Crystal	Space group	Case	Method	Remark	Result
amorphous multicomponent oxide with In, Ga and Zn cations in a mole ratio of 1:3:2	-	Ga atom (neighbours O at 1.83, 1.86, 1.87 and 1.89 Å; nearest metal Ga at 3.09 Å; 2.32 Å from the defect) at interstitial H (charge +1; as a hydroxyl; nearest metals Ga at 2.3 Å, Zn at 2.4 Å, Ga at 3.3 Å, Zn at 3.3 Å and Zn at 3.4 Å)	LAK on r2SCAN geometries	such values missed their lab check; a learned potential made the glass; the sign means little, as η is near 1	⁷¹Ga NMR quadrupolar coupling parameter C_Q -14.1 MHz; EFG asymmetry parameter η 0.96
a Si dangling bond (backed by two N and one O) near the interface of Si4O5N2 on Si(001)	-	4.1 Å into the amorphous Si4O5N2 from interface 1, total charge 0, reaction: Si-Cl + H2O → Si-OH + HCl	r2SCAN + harmonic transition-state theory	one path at one site in one model; an end point may not be fully relaxed; the path dips below its start; only H's modes are counted, with one too many at the saddle; no tunnelling; not checked against measurements	deuterium kinetic isotope effect (k$_{H}$/k$_{D}$) on the forward rate constant at 125 °C 1.5; deuterium kinetic isotope effect (k$_{H}$/k$_{D}$) on the forward rate constant at 400 °C 1.3
amorphous SiBCN network in which 8% of the atoms are hydrogen (simulation cell Si$_{28}$B$_{24}$N$_{54}$C$_{8}$H$_{10}$)	-	one CH4 molecule, at one cell's bottleneck, in a ring of 5 Si, 3 B, 2 C and 6 N atoms, centred 1.58 Å from the nearest atom of the undisturbed glass, closest contact H to B 1.81 Å, at the transition state	r2SCAN+rVV10	the glass is a bond-switching model; for the intact gas, which may also react with the glass	7th largest harmonic wavenumber of the guest species with the host immobilized 1360 1/cm; 8th largest harmonic wavenumber of the guest species with the host immobilized 1320 1/cm; 9th largest harmonic wavenumber of the guest species with the host immobilized 1300 1/cm; 10th largest harmonic wavenumber of the guest species with the host immobilized 590 1/cm; 11th largest harmonic wavenumber of the guest species with the host immobilized 500 1/cm; 12th largest harmonic wavenumber of the guest species with the host immobilized 410 1/cm
AlH(EtCp) adsorbed on Al-terminated RuAl(100)	-	-	RPBE//rev-vdW-DF2	the same calculation in rev-vdW-DF2 missed its lab check	formation energy E$_{f}$ with respect to solid aluminum and gaseous CH$_{4}$ and H$_{2}$ 7.96 eV
F on O's site in amorphous In-Ga-Zn oxide (In:Ga:Zn = 2:1:3)	-	at an O site originally bonded to Ga at 1.86 Å, Zn at 1.99 Å, Zn at 2.07 Å, In at 2.24 Å	DD-PBE0	a learned potential made the glass; not checked against measurements; one site in one model	(+/-) level's depth below the conduction band minimum -0.27 eV
P42/nmc-phase HfO$_{2}$ whose cation sites are 6.25% Cd and whose O sites are 3.12% vacant, the vacancies compensating the dopant	-	no applied stress, one SQS realization with cell contents Hf$_{30}$Cd$_{2}$O$_{62}$	r2SCAN+rVV10	this method missed its lab check; the tetragonal cell is distorted, and is tetragonal only on average	relative energy (polar Pca2_1 phase = 0) 5.1 meV per formula unit
Dy-doped rocksalt GaN with 8.33% of the cation sites substituted	-	no applied stress, one SQS realization with cell contents Ga$_{44}$Dy$_{4}$N$_{48}$	r2SCAN+rVV10	not checked against measurements	unit-cell parameter a 4.286 Å
InGaZnO$_{4}$ (amorphous)	-	O atom (bonded to 2 In and 1 Zn at 1.96 to 2.08 Å), no defects, quench #3	r2SCAN with semicore states	such values missed their lab check; a learned potential made the glass	oxygen-17 quadrupolar coupling C_Q 5.58 MHz
diethylzinc on clean Ru(0001)	-	coverage 0.63 per nm², reacted: split into ZnC2H5 (on Ru) and C2H5 (on Ru), 1 Zn-C bond opened	r2SCAN+rVV10	-	nonlocal vdW term of the adsorption energy -0.62 eV
α-cristobalite SiO2(101) with 4.9 single silanols per nm²	-	C atom (in C6H15HfN2; bonded to H, N, C and Hf) of the adsorbed product of the step O-Hf(NEtMe)3* → O-Hf(NEtMe)(NMeCHMe)* + HNEtMe (earlier: Hf(NEtMe)4 binds at O-H and loses NEtMe as HNEtMe), coverage 0.61 per nm²	r2SCAN on r2SCAN+rVV10 geometries	the product may have lower forms	net Bader charge of the carbon atom in the ground state 0.01 e; final-state partial charge on C from Bader analysis, including the charge of the core hole -0.82 e; Bader electron gain ΔN of the adsorbate in response to core ionization (overestimates the transferred charge) 0.14
loss of GeH$_{3}$ from Si(GeH$_{3}$)Cl$_{3}$ to give SiCl$_{3}$ in the gas phase	-	-	B2GP-PLYP-D3(BJ)//ωB97X-D3(BJ)	not checked against measurements	D_0 3.19 eV
Al	Fm-3m	free-standing 1.15 nm thick (111) film, 5 atomic layers, with 7.3 F atoms/nm² adsorbed in an ordered layer on the top face	PBEsol on rescaled r2SCAN geometries	this method missed its lab check on elements' work functions	average work function of the top and bottom surfaces 4.34 eV
O interstitial in amorphous In-Ga-Zn-O (In:Ga:Zn = 1:4:1)	-	at a site where it rests at charge 0 as a peroxide ion, with O bonded to Ga at 1.89 Å, In at 2.11 Å, and O bonded to Ga at 1.94 Å, Zn at 2.10 Å	HSE06	a learned potential made the glass; not checked against measurements, and a related check on crystals missed; a single hole may be bound too weakly; one site in one model	(0/-) level's depth below the conduction band minimum 1.20 eV; (-/2-) level's depth below the conduction band minimum 1.43 eV; (0/-) level relative to the valence band maximum 1.78 eV; (-/2-) level relative to the valence band maximum 1.55 eV
cubic trinickel aluminide	#221	interstitial O diffusion, H$_{2}$O and H$_{2}$ partial pressures of 1 bar each, dilute-solution approximation, compound formation neglected	r2SCAN + harmonic transition-state theory	not checked against measurements; run without spin, though r2SCAN would give the crystal moments	log10 permeability in atoms/(m·s) at 100 °C -17.0; log10 permeability in atoms/(m·s) at 400 °C -0.4; log10 permeability in atoms/(m·s) at 800 °C 7.5
gaseous P(OEt)	-	name: ethoxophosphorus	binary-encounter-Bethe (BEB) theory on Hartree-Fock orbitals with an ωB97M-V threshold	not checked against measurements	peak electron-impact total ionization cross section (TICS) 10.0 Å²; electron impact energy at maximum σ$_{ion}$ 74 eV
beta-trisilicon tetranitride	-	P$_{Si}$-H$_{i}$, total magnetic moment 1 μB for q = +1 and 0 μB for q = 0	DD-r2SCAN	it has rearranged away from the named sites; one charge is never the lowest (negative U); such barriers missed their lab check, and real ones can be far lower	classical hole capture barrier at charge 0 from the configuration coordinate diagram 0.19 eV; ΔE$_{b}$ for h⁺ capture (Marcus), initial charge state 0 0.06 eV
bond scission of adsorbed CCCHCHCHCO that gives CCHCHCHCC* and O* on copper (111)	-	-	rev-vdW-DF2	-	length of the breaking C-O bond in the transition state 1.99 Å; imaginary frequency of the transition state (magnitude, rigid slab) 342 1/cm; net Bader charge of the adsorbate at the transition state -1.59 e; E$_{ZPE}$(TS) − E$_{ZPE}$(IS) -0.05 eV
amorphous Si$_{2}$N$_{2}$O with surface coverages of 1.7 nm⁻² for NH$_{2}$, 3.4 nm⁻² for OH and 3.4 nm⁻² for NH	-	MoF6 adsorbed, supercell area of 1.18 nm²	r2SCAN+rVV10	includes a surface proton's move; one patch of a glass that a learned potential made; the slab has a lower form	nearest-neighbour distance from the molecule's Mo to surface O 1.83 Å; nearest-neighbour distance from the molecule's F to surface H 1.54 Å; Δd$_{max}$(Mo–F)/d$_{0}$ upon adsorption 10 %; total Bader charge of the adsorbed molecule -0.54 e
gas-phase reaction VI → V + I	-	-	a collision-limit estimate on ωB97M(2)//PBE0-D3(BJ)	not checked against measurements; a ground state's spin is unsure	log10 of an upper bound on the high-pressure rate constant in s⁻¹ at 200 °C -17.1; log10 of an upper bound on the high-pressure rate constant in s⁻¹ at 300 °C -11.6; log10 of an upper bound on the high-pressure rate constant in s⁻¹ at 400 °C -7.7
the gas-phase reaction InF3(OMe2) → InF3 + Me2O	-	-	PBE0-D3(BJ)	this method missed its lab check	bond strength as the dissociation enthalpy at T = 298 K 106.4 kJ mol⁻¹; entropy of reaction at 298 K and 1 bar 136 J/(mol K)
Si3N4 on Si(001)	-	Si atom (bonded to 4 Si at 2.29 to 2.45 Å; 3.3 Å from the defect's centre; 2.6 Å into the Si from the interface) at an N dangling bond (backed by two Si) (charge -1; 0.3 Å into the amorphous Si3N4 from the interface) in a stack	r2SCAN ΔSCF on HSE06 geometries	atoms' shifts narrowly missed their lab check; one small model of the interface; the frozen core made Si's shifts 12% too large in test molecules	ΔBE(Si 2p) vs. the interior mean of defect-free Si -0.59 eV
interstitial H near the interface of SiO2 on Si0.75Ge0.25(001) strained to Si	-	1.9 Å into the amorphous SiO2 from interface 2, bonded to 1 O at charge +1, bonded to 1 Si at charge -1	r²SCAN	one site in one model; a metastable level in HSE06; a lower state of another sort isn't counted; the H stays a proton, with its electrons on the stack's own atoms; its depth differs with its charge; the same calculation in HSE06 missed its lab check	thermodynamic charge transition level ε(0/-1) referenced to the Si$_{0.75}$Ge$_{0.25}$ valence band maximum 0.14 eV
TiAl	P4/mmm	complex stacking fault on (111), with a shift of 1/6[-211]	r²SCAN	rough	expansion normal to the fault plane -0.02 Å
an adatom of Sb on free-standing monolayer 2H-MoSe2	-	-	r2SCAN+rVV10	not checked against measurements	ΔH$_{f}$ (neutral, Δμ_Sb = 0, bulk Sb reference) 2.51 eV